According to DFT (PBEsol), Pca21-phase HfO2 with W on 6.25% and vacancies on 3.12% of the cation sites, the vacancies compensating the dopant charge (stress-free, one quasi-random Hf29W2O64 cell, single domain, axis 1 the long one and 3 along the polarization as counted from fluorite) (remark: not checked against measurements) has a second-order elastic constant C11 of 339 GPa, a second-order elastic constant C22 of 356 GPa, a second-order elastic constant C33 of 347 GPa, a second-order elastic constant C23 of 117 GPa, a second-order elastic constant C13 of 99 GPa and a second-order elastic constant C12 of 131 GPa. At the hybrid DFT (HSE06) level, Al on Si's site next to Zn on Si's site in diamond cubic Si in Fd-3m (charge 0, spin 1/2, about Cs symmetry, nucleus: Si with 3 Si at 2.34 to 2.37 Å and 1 Al at 2.41 Å, 4.52 Å from the atom with the most spin, mean of 2 alike) (remark: the cell is far too small for this state) shows a spin density integrated over the atom's Voronoi cell of 0.022 electrons, an atomic s spin population ρs (PAW sphere) of 0.001 electrons and a p-orbital spin population in the atom's PAW sphere of 0.011 electrons. At the r2SCAN+rVV10 level, H2 adsorbed on amorphous SiO2 with 4.1 OH per nm², carrying the product of O-H* + Mo(cht)(CO)3 → O-Mo(CO)3(cht·H)* (1.45 nm² cell) (remark: not checked against measurements; one patch of a glass that a learned potential made; the slab has a lower form) shows a molecular ΔE_ads (negative for binding) of -0.15 eV. At the rev-vdW-DF2 level, a 5-layer stack of BN in Ab Bc Ca Bc Ca stacking (sites lettered from the bottom, anions in capitals) (remark: not checked against measurements) shows an a (constrained to the monolayer lattice constant aML) of 2.509 Å, an areal binding energy per interlayer interface of 21.32 meV/Å^2, an electrostatic potential offset between vacuum plateaus (top minus bottom) of 275.2 mV and a 2D polarization Pz (+z upward, normal to the layers) of 2.437 pC/m. According to r2SCAN ΔSCF on r2SCAN+rVV10 geometries, a C atom (bonded to 3 H and Si; one of 2 alike) of intact adsorbed SiMe2(NMe2)2 on uncovered (111) face of iridium (coverage 0.98 per nm²) (remark: not checked against measurements) has an initial-state part of the C 1s shift (relative to C bonded to 3 H and Si in gaseous SiMe2(NMe2)2, after adding the adsorbate-free surface's work function) of 2.37 eV. At the DFT (PBEsol) level, the Cu–vacancy pair moving on the Ti sublattice in titanium nitride (TiN) (path: the lowest for long-range travel) (remark: a rival form or path lies close; not checked against measurements) shows a lowest eigenvalue of the saddle-point elastic dipole tensor relative to the orientation-averaged ground state (positive for lattice expansion) of 3.7 eV, a second-largest eigenvalue of the migration dipole tensor P_sad − ⟨Pgs⟩, ground state averaged over its orientations, positive sign for dilation of 11.3 eV and a largest principal value of the saddle-point elastic dipole tensor relative to the orientationally averaged ground-state dipole tensor (positive for lattice expansion) of 21.9 eV. At the r2SCAN-D4//ωB97X-D3(BJ) level, the gas-phase ion-pair formation e⁻ + ClCN → CCl⁻ + N⁺ + e⁻ (parent molecule: cyanogen chloride) (remark: not checked against measurements) shows a thermochemical onset at 0 K of 21.16 eV. According to ωB97M-V//r2SCAN+rVV10, acetic acid adsorbed on hydroxylated wurtzite ZnO(10-10), with 3.0 terminal OH, 3.0 bridging OH and 3.0 H2O per nm² (coverage 0.75 per nm², intact) (remark: not checked against measurements; at best metastable, as a reacted form is lower in r2SCAN+rVV10) has an electronic adsorption energy ΔE_ads, exothermic negative of -0.80 eV. At the r2SCAN on r2SCAN+rVV10 geometries level, a surface In atom (bonded to 4 O, and to Cl of the adsorbate; 1.0 Å below the adsorbate-free surface's top heavy atom) beside intact adsorbed InCl3 on clean amorphous InGaZnO4 surface (coverage 0.86 per nm²) (remark: one small patch, and a learned potential made the glass) shows a ground-state partial charge on In from Bader analysis of 1.84 e and a Bader charge on core-ionised In, counting the hole's positive charge of 2.26 e. At the scalar-relativistic PBE0 level, a free pair of neutral zirconium and cesium atoms (lowest electronic state found, relative to the separate atoms) (remark: not checked against measurements) shows a pair interaction energy at an interatomic distance of 1.4 Å of 63.22 eV, a pair interaction energy at an interatomic distance of 1.5 Å of 43.75 eV, a pair interaction energy at an interatomic distance of 1.6 Å of 30.31 eV, a pair interaction energy at an interatomic distance of 1.8 Å of 14.11 eV, a pair interaction energy at an interatomic distance of 2 Å of 6.244 eV and a pair interaction energy at an interatomic distance of 2.2 Å of 2.512 eV. At the PBE0-D3(BJ) on r2SCAN+rVV10 geometries level, one CO2 molecule in amorphous SiBCN with 8% H (modelled as Si28B24N54C8H10) (at one cell's lowest site, centred 2.78 Å from the nearest atom of the undisturbed glass, closest contact O to H 2.21 Å) (remark: not checked against measurements; the glass is a bond-switching model; for the intact gas, which may also react with the glass) shows an incorporation energy relative to the isolated gas species (negative if bound) of -0.53 eV. According to collision-limit rate theory on PW6B95-D3(BJ)//ωB97X-D3(BJ), the gas-phase reaction InF3 + CH3OH → In(CH3O)F2 + HF (remark: the same calculation in ωB97M-V missed its lab check on rates; no saddle was found, and the real rate may be far lower) has a log10 of the upper-bound bimolecular rate constant in cm³/(molecule·s) at 100 °C (high-pressure limit) of -12.7, a log10 of the upper-bound bimolecular rate constant in cm³/(molecule·s) at 200 °C (high-pressure limit) of -12.0, a log10 of the upper-bound bimolecular rate constant in cm³/(molecule·s) at 300 °C (high-pressure limit) of -11.5 and a log10 of the upper-bound bimolecular rate constant in cm³/(molecule·s) at 400 °C (high-pressure limit) of -11.2. According to optB88-vdW//r2SCAN+rVV10, the reaction C3H7Cl2Si* + H* → C3H8 + Cl2Si* at a full inhibitor layer of trichloro(propyl)silane (bound by Si(nPr)Cl3 + H* → SiC3H7Cl2* + HCl; 2.7 per nm²) on a-Al2O3 (7.2 OH/nm²) (1.11 nm² cell) (remark: r2SCAN+rVV10 missed its lab check on layers' densities and losses; a lower path may exist; one patch of a glass that a learned potential made; the saddle may be that of another motion; the slab has a lower form) has a barrier height of 2.22 eV. At the HSE06 on r2SCAN geometries level, Si-doped GaN (P63mc, 6.25% of Ga sites substituted, 2.7×10²¹ cm⁻³) (periodic array of neutral dopants, at the undoped r2SCAN lattice, no spin-orbit coupling) (remark: not checked against measurements) shows a change in VBM energy due to doping, with the host atom cores as reference of -0.085 eV, a valence-band-edge spectral weight after doping of 85 %, a percentage contribution of silicon to the valence band maximum (VBM) of 0.3 %, an EC(doped) − EC(undoped) with the host cores aligned of -0.359 eV, a Bloch spectral weight of the CB edge of 97 % and a Si character of the CBM of 3.0 %. At the scalar-relativistic PBE0 level, a free pair of neutral lithium and carbon atoms (lowest electronic state found, relative to the separate atoms) (remark: not checked against measurements) shows a pair interaction energy at an interatomic distance of 0.6 Å of 36.02 eV, a pair interaction energy at an interatomic distance of 0.7 Å of 23.10 eV, a pair interaction energy at an interatomic distance of 0.8 Å of 15.62 eV, a pair interaction energy at an interatomic distance of 0.9 Å of 10.69 eV, a pair interaction energy at an interatomic distance of 1 Å of 7.141 eV and a pair interaction energy at an interatomic distance of 1.1 Å of 4.543 eV. At the DFT (PBEsol) level, interstitial F at the metastable form of the coincidence interface of Al-terminated θ-CuAl2(001) with N-terminated WC-type TaN(0001) (one solute atom per 1.08 nm², matched at 3:15 surface cells, rotated by 15°, TaN strained by 0.1% and -3.7%) (remark: the same calculation in r2SCAN missed its lab check; an idealized interface, with no sites tried inside the TaN; the clean interface may be only metastable; a lower structure may exist; the fracture surfaces are metastable; a lower, rearranged form on a fracture surface isn't counted; the conductor would break within itself first) shows a change in ideal work of separation per segregant atom, Rice-Wang thermodynamic model, segregant on the TaN fracture surface (negative if embrittling) of -1.50 eV.